Computed values

Compound & Symmetry & measured & Theory & Result \\
\hline
MgZrO3 & No. 161 & - & r²SCAN & density 4.73 g/cm3; E_hull (compound itself excluded from the hull) 48 meV atom⁻¹; E_coh 6.57 eV atom⁻¹ \\
BaSnS3 & No. 62 & BaSnS3 (monoclinic): density 4.14 g/cm³ (experimental) & r²SCAN+rVV10 & density 4.79 g/cm3; E_hull (compound itself excluded from the hull) -18 meV atom⁻¹; E_coh 4.36 eV atom⁻¹ \\
KCu2VS4 & Ama2 & - & r²SCAN & density 3.24 g/cm3; E_hull (compound itself excluded from the hull) -4 meV atom⁻¹; E_coh 4.11 eV atom⁻¹ \\
Hf4TaN4 & No. 87 & - & DFT-LDA & density 14.58 g/cm3; E_hull (compound itself excluded from the hull) 49 meV atom⁻¹; density of states at the Fermi level 0.31 per eV per atom \\
Y4BBr5 & No. 12 & - & r²SCAN & density 4.63 g/cm3; E_hull (compound itself excluded from the hull) 1 meV atom⁻¹; E_coh 4.58 eV atom⁻¹; density of states at the Fermi level 0.39 per eV per atom \\
anti-Th3P4-type Gd4Sb3 & - & - & r²SCAN+rVV10 & density 8.30 g/cm3; E_hull (compound itself excluded from the hull) -31 meV atom⁻¹; E_coh 4.90 eV atom⁻¹; density of states at the Fermi level 0.15 per eV per atom \\
BaCu2Te2 & No. 62 & - & r²SCAN & density 6.66 g/cm3; E_hull (compound itself excluded from the hull) 27 meV atom⁻¹; E_coh 3.74 eV atom⁻¹ \\
Cu15Hg8ReSi8Te24S8 & No. 1 & - & r²SCAN+rVV10 & density 6.45 g/cm3; E_hull (compound itself excluded from the hull) 110 meV atom⁻¹; E_coh 3.25 eV atom⁻¹ \\
TaNiGe & No. 62 & - & GGA-PBEsol & density 12.50 g/cm3; E_hull (compound itself excluded from the hull) -80 meV atom⁻¹; density of states at the Fermi level 0.48 per eV per atom \\
MnTeO3 & Pnma & - & r²SCAN+U & density 5.83 g/cm3; E_hull (compound itself excluded from the hull) 38 meV atom⁻¹ \\
AgIn2AsS2 & No. 119 & - & r²SCAN & density 5.09 g/cm3; E_hull (compound itself excluded from the hull) 33 meV atom⁻¹; E_coh 3.22 eV atom⁻¹ \\
Sc6CoBi2 & No. 189 & - & r²SCAN+rVV10 & density 6.11 g/cm3; E_hull (compound itself excluded from the hull) 7 meV atom⁻¹; E_coh 4.43 eV atom⁻¹; density of states at the Fermi level 0.60 per eV per atom \\
PaC & Fm-3m & - & r²SCAN & density 12.27 g/cm3; E_hull (compound itself excluded from the hull) -52 meV atom⁻¹; E_coh 7.57 eV atom⁻¹; density of states at the Fermi level 0.77 per eV per atom \\
In31WTe16S32 & Cm & - & r²SCAN+rVV10 & density 4.60 g/cm3; E_hull (compound itself excluded from the hull) 82 meV atom⁻¹; E_coh 3.44 eV atom⁻¹ \\
TiMnGa2 & No. 123 & - & r²SCAN & density 6.75 g/cm3; E_hull (compound itself excluded from the hull) -12 meV atom⁻¹; E_coh 3.80 eV atom⁻¹; density of states at the Fermi level 0.52 per eV per atom \\
LaPt2Al & No. 62 & - & r²SCAN & density 11.59 g/cm3; E_hull (compound itself excluded from the hull) 38 meV atom⁻¹; E_coh 5.91 eV atom⁻¹; density of states at the Fermi level 0.39 per eV per atom \\
zinc-blende ZnS & - & density 4.09 g/cm³ (β, 300 K), cohesive energy 3.17 eV per atom (sphalerite) & r²SCAN+rVV10 & density 4.18 g/cm3; E_hull (compound itself excluded from the hull) -571 meV atom⁻¹; E_coh 3.34 eV atom⁻¹ \\
FePd13 & No. 12 & - & r²SCAN & density 11.22 g/cm3; E_hull (compound itself excluded from the hull) 100 meV atom⁻¹; E_coh 4.10 eV atom⁻¹; density of states at the Fermi level 1.00 per eV per atom \\
Nb5GaSb2 & I4/mcm & - & r²SCAN & density 8.83 g/cm3; E_hull (compound itself excluded from the hull) 10 meV atom⁻¹; E_coh 5.38 eV atom⁻¹; density of states at the Fermi level 0.45 per eV per atom \\
Y6Bi17VO36 & No. 1 & - & r²SCAN & density 7.66 g/cm3; E_coh 4.76 eV atom⁻¹ \\
CdSe2O5 & C2/c & - & r²SCAN & density 4.79 g/cm3; E_hull (compound itself excluded from the hull) -11 meV atom⁻¹; E_coh 3.52 eV atom⁻¹ \\
Fe14InSn & No. 123 & - & r²SCAN & density 8.08 g/cm3; E_hull (compound itself excluded from the hull) 138 meV atom⁻¹; E_coh 4.30 eV atom⁻¹; density of states at the Fermi level 0.70 per eV per atom \\
Zr5Ga2C3 & No. 166 & - & GGA-PBEsol & density 6.61 g/cm3; E_hull (compound itself excluded from the hull) 10 meV atom⁻¹; density of states at the Fermi level 0.30 per eV per atom \\
Bi12CoTa3O28 & P1 & - & r²SCAN & density 9.24 g/cm3; E_hull (compound itself excluded from the hull) 41 meV atom⁻¹; E_coh 4.78 eV atom⁻¹ \\